Calculated properties

compound, space group, system, theory, result
In4SSe3, #156, -, r2SCAN+D3(BJ), mean nearest-neighbour distance 2.614 angstrom; lattice parameter along the a axis 3.984 angstrom; lattice parameter c 16.79 angstrom; mean bond length between the In site and its 4 nearest neighbours 2.657 angstrom
GaIn3Te4, -, free-standing 2D crystal, TPSS, reciprocal of the direction-averaged inverse hole effective mass 2.703 m_e
HfS2Se2Sn, #156, -1.5% (0001) biaxial strain, GW (G₀W₀@PBE), theoretical min. direct gap 1.781 eV
HfLaNaO6Zr, #82, -, r²SCAN, enthalpy of formation -3.55 eV atom⁻¹